DFT results

1. CrLaOS2 in Pnma: r2SCAN+rVV10 crystal density 5.15 g/cm³, formation energy with respect to competing phases -19 meV/atom, cohesion energy 5.72 eV per atom
2. Mo4Nb3Ti2 in P-3m1: r²SCAN crystal density 8.51 g/cm³, formation energy with respect to competing phases 22 meV/atom, cohesion energy 5.78 eV per atom, electronic density of states at the Fermi level N(EF) 1.05 per eV per atom
3. SbTe in P-3m1: vdW-DF3-opt2 crystal density 6.43 g/cm³, formation energy with respect to competing phases 1 meV/atom, electronic density of states at the Fermi level N(EF) 0.02 per eV per atom
4. AsO48Pm15Se8 in P1: r²SCAN crystal density 6.47 g/cm³, formation energy with respect to competing phases 98 meV/atom
5. CuIn2NaTe4 in I-4: r2SCAN+rVV10 crystal density 5.14 g/cm³, formation energy with respect to competing phases 49 meV/atom, cohesion energy 3.05 eV per atom
6. As4Si3 in Cm, spin polarisation off: r²SCAN crystal density 4.21 g/cm³, cohesion energy 3.64 eV per atom, electronic density of states at the Fermi level N(EF) 0.04 per eV per atom
7. Fe6Ga6Ti in Immm: r²SCAN crystal density 7.48 g/cm³, formation energy with respect to competing phases -6 meV/atom, cohesion energy 4.04 eV per atom, electronic density of states at the Fermi level N(EF) 0.42 per eV per atom
8. CoGeSc in Pnma, spin polarisation off: r²SCAN crystal density 6.45 g/cm³, electronic density of states at the Fermi level N(EF) 0.412 per eV per atom
9. Ba3O7Sr4 in Immm: r²SCAN crystal density 5.46 g/cm³, formation energy with respect to competing phases 36 meV/atom, cohesion energy 5.22 eV per atom
10. C2NbV2 in R-3m: r²SCAN crystal density 6.53 g/cm³, formation energy with respect to competing phases 64 meV/atom, cohesion energy 6.77 eV per atom, electronic density of states at the Fermi level N(EF) 0.49 per eV per atom
11. MgN4Ti3 in Pm-3m: r2SCAN+rVV10 crystal density 4.93 g/cm³, formation energy with respect to competing phases 6 meV/atom, cohesion energy 6.31 eV per atom, electronic density of states at the Fermi level N(EF) 0.24 per eV per atom
12. O6PdV2 in C2/c: r²SCAN crystal density 4.03 g/cm³, formation energy with respect to competing phases 21 meV/atom, cohesion energy 5.42 eV per atom
13. FeGa3 in P42/mnm: r2SCAN+rVV10 crystal density 7.16 g/cm³, cohesion energy 3.61 eV per atom
14. ZrTi2O in Cmmm: r²SCAN crystal density 5.69 g/cm³, formation energy with respect to competing phases -29 meV/atom, cohesion energy 6.03 eV per atom, electronic density of states at the Fermi level N(EF) 0.57 per eV per atom
15. Ag5In7Na in Imm2: r²SCAN crystal density 7.94 g/cm³, formation energy with respect to competing phases 21 meV/atom, cohesion energy 2.56 eV per atom, electronic density of states at the Fermi level N(EF) 0.30 per eV per atom
16. Hf8Ti2FeSb5 in I422: r²SCAN crystal density 11.24 g/cm³, formation energy with respect to competing phases -10 meV/atom, cohesion energy 5.40 eV per atom, electronic density of states at the Fermi level N(EF) 0.66 per eV per atom